Simulation summary

iron aluminum silicide (Fe3Al4Si) in C2/c, no. 15, double counting: fixed, bands: pbesol, kelvin: 600
functional: PBEsol+DMFT at 600 K with a fixed double counting
magnetic-ion PDOS normalized to the total DOS at the poorer DMFT gap edge (0 when the gap is absent or determined by a wide band): 0.00 %

Cs2Se2O7 in C2/c, no. 15
functional: HSE06 hybrid DFT
calculated bandgap energy: 5.43 eV

TiAsPSe6 in R3, no. 146
functional: r2SCAN meta-GGA
shear modulus G: 8 GPa
Young's modulus E: 20 GPa

lithium tantalum oxide (LiTaO2) in R3m, no. 160
functional: r2SCAN meta-GGA
calculated minimum vertical gap between the valence and conduction bands: 2.18 eV

YAu3P2 in Fd-3m
functional: r2SCAN+rVV10
volumetric mass density: 10.60 g cm⁻³
E_compound − E_competing phases: 161 meV per atom
cohesive energy: 4.32 eV/atom
total density of states (TDOS) at E_F: 0.32 per eV per atom

Cu3Mn2SbO6 in C2/m
functional: r2SCAN+U
formation energy per atom: -1.42 eV/atom

MgBa2TeS2 in Pnma, no. 62
functional: r2SCAN meta-GGA
mean atomic volume: 31.1 Å³/atom

tungsten silicide (W4Si3) in I-43d, no. 220, (100)-oriented surface
functional: r2SCAN meta-GGA
work function Φ: 4.68 eV

Rh2ZrS5 in C2/m
functional: r2SCAN+rVV10
formation energy per atom: -0.99 eV/atom

barium strontium gold arsenide (BaSrAu2As2) in Pnnm, no. 58, (201)-oriented surface
functional: r2SCAN+rVV10
surface energy: 0.81 J m-2

CoAlO3 in R-3
functional: r2SCAN+U
mean atomic volume: 8.5 Å³/atom

HgSiI2F6 in P-1, no. 2
functional: r2SCAN meta-GGA
formation energy per atom: -2.22 eV/atom

Al2Sr2SiO7(101) in P21, no. 4
functional: r2SCAN meta-GGA
VBM depth below vacuum: 5.32 eV

iron niobium oxide (FeNb2O7) in P-1, no. 2
functional: r2SCAN+U+rVV10
maximum on-site magnetic moment: 3.93 μ_B
volume magnetization μ_0M: 0.00 T
ferromagnetic stabilization energy relative to the lowest competing magnetic order: -89 meV per magnetic atom

indium aluminum titanium oxide (InAl2TiO6) in P-31m, no. 162
functional: r2SCAN+U
calculated minimum vertical gap between the valence and conduction bands: 0.56 eV

boron sulfide(100) in I213, no. 199
functional: r2SCAN meta-GGA
VBM depth below vacuum: 6.13 eV

cobalt orthosilicate(110) in I-42d, no. 122
functional: r2SCAN meta-GGA
VBM depth below vacuum: 6.02 eV

magnesium aluminum antimonide (MgAlSb) in R-3, no. 148
functional: r2SCAN+rVV10
mean atomic volume: 26.9 Å³/atom

barium strontium beryllium oxide (Ba2Sr2BeO5) in P-1, no. 2
functional: r2SCAN meta-GGA
calculated bandgap energy: 2.76 eV

manganese rhodium zirconium oxide (MnRhZrO5) in Pbam, no. 55
functional: r2SCAN+U
net magnetization: 0.50 μB per atom

BeCu2SiTe4 in I-42m, no. 121
functional: HSE06 hybrid DFT
calculated bandgap energy: 0.82 eV

Ni2Cu3 intermetallic in P4132, no. 213
functional: r2SCAN meta-GGA
remark: the magnetic order is undecided
maximum on-site magnetic moment: 0.42 μ_B
volume magnetization μ_0M: 0.15 T
spin polarization ratio at the Fermi energy (absolute value): 54 %
ferromagnetic stabilization energy relative to the lowest competing magnetic order: 2 meV per magnetic atom

Mo3Mn intermetallic in Fm-3m, no. 225, (311)-oriented surface
functional: r2SCAN meta-GGA
work function Φ: 3.87 eV

WMnSiS6 in P3m1, no. 156
functional: r2SCAN+rVV10
maximum on-site magnetic moment: 2.82 μ_B
volume magnetization μ_0M: 0.00 T
ferromagnetic stabilization energy relative to the lowest competing magnetic order: -27 meV per magnetic atom